DFT results

We ran r²SCAN+D4 on HgAs2 in P-3m1 and found that its mean atomic volume is 27.4 Å3/atom.